1. FeNbO₄ (iron(III) niobate) (C2/m): Meep, on r²SCAN with the gap of HSE06 polarization contrast ratio of the wire grid at a wavelength of 365 nm 0.2 dB, optical transmittance of the wire grid at a wavelength of 365 nm 96 %
2. La₅Pb₃P (P6₃/mcm): r2SCAN bulk modulus B 53 GPa
3. MnNi₆Ge (P4/mmm): r2SCAN mass per unit volume 8.95 g cm⁻³, decomposition energy ΔE_d (compound minus competing phases) 18 meV atom⁻¹, energy of cohesion 4.57 eV atom⁻¹, density of states at the Fermi level 0.53 per eV per atom
4. La₄Cu₂O (C2/m), (31-1) surface plane: r²SCAN+rVV10 specific surface energy 1.0 J/m2
5. La₄IrO₇ (C2/m): r2SCAN volume 16 Å^3/atom
6. SrCu4Si3 (P4/mmm): r2SCAN shear modulus μ 48 GPa, E-modulus 125 GPa
7. LiAlTe2 (I-42d): B3LYP ΔH_f -1.0 eV atom⁻¹
8. ScZrOs₂ (Fm-3m): r2SCAN bulk modulus B 202 GPa
9. Gd6WO12 (R-3), (0001) surface: r2SCAN specific surface energy 0.8 J/m2
10. Ca₂Ga₂SiO₆(OH)₂ (I-42m), (110) surface plane: r²SCAN+rVV10 specific surface energy 1.3 J/m2
11. V₇Ge (Pm-3): r²SCAN+rVV10 ΔH_f -0.2 eV atom⁻¹
12. Cu₂BeSiTe₄ (I-4), (100) surface plane: r²SCAN+rVV10 specific surface energy 0.8 J/m2
13. K4NaTa5O15 (Pmm2): r²SCANh computed energy gap including spin-orbit interaction 3.37 eV, mass per unit volume 7.01 g cm⁻³, decomposition energy ΔE_d (compound minus competing phases) 5 meV atom⁻¹
14. Bi3AsTe6 (R3m): r²SCAN+rVV10 ΔH_f -0.2 eV atom⁻¹
15. ScSi₂ (scandium disilicide) (Cmcm): Meep, on r²SCAN dense L/S contrast of the mask 91.8 %, mask's best-focus shift between two pitches 10.1 nm
16. LiTi₂O₄ (C2/m): r2SCAN bulk modulus B 170 GPa